Simulation summary

Calculations on La4PdPt3Si4 (C2) with MACE-MPA-0 (machine-learned potential) yield an atomic volume of 22.6 Å3/atom.
Calculations on the (100) surface of Pd8SbSe2 (C2/m) (13.9 Å film) with r2SCAN yield a DOS within ~0.2 eV of EF of 0.444 states/eV per atom.
Calculations on trigonal Hf3TiSe4Te4 (P3m1) with r2SCAN+SOC yield a DOS within ~0.4 eV of EF of 0.311 states/eV per atom.
Calculations on a neutral vacancy on the sulfur sublattice (next to 2 In and 2 Sc) in orthorhombic ScIn2S4 (Imma) (28 atoms per supercell) with r2SCAN+SOC yield a DOS within ~0.4 eV of EF of 0.307 states/eV per atom.
With MACE-MPA-0+D3(BJ) (machine-learned potential), we obtain for triclinic Ti2Pt2S6TeSe (P1) an enthalpy of formation of -0.81 eV atom⁻¹.
Calculations on substitutional vanadium on the niobium site in orthorhombic Cs5Nb2S4Cl9 (Immm) (1-in-4 replacement) with HISS yield a computed max. energy gap near EF of 2.904 eV and a computed HOMO-LUMO gap of 2.904 eV.
With PBEsol, we obtain for orthorhombic BiSbOS2 (Cmc21) an average electron effective mass of 0.61 m_e.
Experiment gives ZnS (P63mc) a = 3.82, c = 24.96 Å (8H). With HSE06, we obtain for 8H-ZnS (P63mc) a cell length a of 3.836 Å and a length of lattice vector c of 25.07 Å.
Calculations on hexagonal FePd3 (P63/mmc) with PBEsol+DMFT yield a largest long-lived d-shell local moment in the paramagnetic state of 3.019 μB and a largest instantaneous d-shell magnetic moment of 3.121 μB.
Calculations on substitutional platinum on the silver site in tetragonal Sc2IrAg (P4/mmm) (1-in-8 replacement) with SevenNet-0 (machine-learned potential) yield a substitutional energy of -2.09 eV.
With HSE06, we obtain for trigonal CaPt3B (P-31m) a DOS within ~0.4 eV of EF of 0.216 states/eV per atom.
Calculations on tetragonal YCo4Sn6 (I-42m) with PET-OMat-S (machine-learned potential) yield an atomic volume of 19.2 Å3/atom.
Calculations on a neutral vacancy on the cesium sublattice in orthorhombic CsB3H8 (Cmcm) (pure-element reservoirs, 72-atom supercell) with PBEsol yield an E_f of 5.36 eV.
Calculations on the (010) surface of MnGa2O4 (C2/m) (6.0 Å film) with HSE06 (remark: not the ground state) yield a computed VBM–CBM gap of 2.56 eV.
Calculations on a neutral vacancy on the rubidium sublattice (6-fold site) in rhombohedral Rb4PbBr6 (R-3c) (pure-element reservoirs, 44-atom supercell) with r2SCAN+rVV10 (remark: doubtful: it includes the strain energy of another functional's geometry) yield an E_f of 4.58 eV.
Calculations on a (010) slab of monoclinic Ag2HgSiS3Se (Cm) (3.9 Å slab) with WC (remark: doubtful: it includes the strain energy of another functional's geometry) yield an E_surf of 0.51 J/m².